Simulation summary

Compound	Method	Remark	Result
In₀.₃₁₂₅Ga₀.₆₈₇₅As₀.₇₅P₀.₂₅/In₀.₄₃₇₅Al₀.₄₃₇₅Ga₀.₁₂₅P heterojunction, pseudomorphic on GaAs(001)	HSE06 + spin-orbit coupling	-	conduction band offset of In₀.₄₃₇₅Al₀.₄₃₇₅Ga₀.₁₂₅P with respect to In₀.₃₁₂₅Ga₀.₆₈₇₅As₀.₇₅P₀.₂₅ 0.297 eV; valence band offset of In₀.₃₁₂₅Ga₀.₆₈₇₅As₀.₇₅P₀.₂₅ with respect to In₀.₄₃₇₅Al₀.₄₃₇₅Ga₀.₁₂₅P 0.706 eV; calculated Eg(In₀.₃₁₂₅Ga₀.₆₈₇₅As₀.₇₅P₀.₂₅) 1.16 eV; calculated Eg(In₀.₄₃₇₅Al₀.₄₃₇₅Ga₀.₁₂₅P) 2.16 eV
TeO₂/PtO₂ bilayer	r2SCAN+rVV10 with HSE06 band edges	-	conduction band offset of TeO₂ with respect to PtO₂ 1.78 eV
Zr₃GeO₈ (001) (I4̄2m) with a CaMoO₄ (112) (I4₁/a) overlayer, fit 2	r2SCAN+rVV10	-	work of separation (WoS) 1.16 J/m²; smallest cross-interface atomic separation 2.18 angstrom; interface dipole potential step ΔV -0.572 eV
AlGaN (Al content 25%)/InGaN (In content 12.5%) heterojunction, pseudomorphic on GaN(101̄0)	HSE06 + spin-orbit coupling	-	conduction band offset of In₀.₁₂₅Ga₀.₈₇₅N with respect to Al₀.₂₅Ga₀.₇₅N -0.544 eV; calculated Eg(Al₀.₂₅Ga₀.₇₅N) 3.62 eV; calculated Eg(In₀.₁₂₅Ga₀.₈₇₅N) 2.77 eV
BeS (110) (F4̄3m) with an AuSn (0001) (P6₃/mmc) overlayer	r2SCAN+rVV10	this method failed a lab check: work of separation	work of separation (WoS) 0.102 J/m²
MgO (100) (Fm3̄m) with a Ni₃P (110) (I4̄) overlayer	r2SCAN+rVV10	this method failed a lab check: work of separation	work of separation (WoS) 1.07 J/m²
Si (111) (Fd3̄m) with a CaIn₂P₂ (0001) (P6₃/mmc) overlayer, fit 3	r2SCAN+rVV10	-	work of separation (WoS) 2.59 J/m²; smallest cross-interface atomic separation 2.58 angstrom; interface dipole potential step ΔV -0.0604 eV
PbTiO₃/SrHf₀.₂₅Sn₀.₇₅O₃ heterojunction, pseudomorphic on GdScO₃(001)	a dielectric-dependent hybrid + spin-orbit coupling	this method failed a lab check: barrier for electrons	conduction band offset of SrHf₀.₂₅Sn₀.₇₅O₃ with respect to PbTiO₃ 1.39 eV
RbPrSe₂ (0001) (R3̄m) with a BaF₂ (111) (Fm3̄m) overlayer	r2SCAN+rVV10	-	work of separation (WoS) 0.269 J/m²; smallest cross-interface atomic separation 2.97 angstrom; interface dipole potential step ΔV 1.10 eV
BP (110) (F4̄3m) covered by NdMg₂ (110) (Fd3̄m)	r2SCAN+rVV10 with HSE06 band edges	this method failed a lab check: a barrier's change between two metals on one substrate; 4f levels left out	n-type Schottky barrier 1.31 eV; p-type Schottky barrier 0.640 eV
ML MoTe₂ in contact with W (111)	r2SCAN+rVV10	-	work of separation without relaxation 1.67 J/m²; vertical separation dz at the interface 2.16 angstrom; contact work function 4.20 eV; vacuum level shift on adding the 2D layer 0.0359 eV
Al0.1875Ga0.8125As/Al0.1875Ga0.8125As0.75Sb0.25 on In0.125Ga0.875As(001)	HSE06 + spin-orbit coupling	-	conduction band offset of Al₀.₁₈₇₅Ga₀.₈₁₂₅As₀.₇₅Sb₀.₂₅ with respect to Al₀.₁₈₇₅Ga₀.₈₁₂₅As 0.0602 eV; valence band offset of Al₀.₁₈₇₅Ga₀.₈₁₂₅As with respect to Al₀.₁₈₇₅Ga₀.₈₁₂₅As₀.₇₅Sb₀.₂₅ -0.311 eV; calculated Eg(Al₀.₁₈₇₅Ga₀.₈₁₂₅As) 1.41 eV; calculated Eg(Al₀.₁₈₇₅Ga₀.₈₁₂₅As₀.₇₅Sb₀.₂₅) 1.16 eV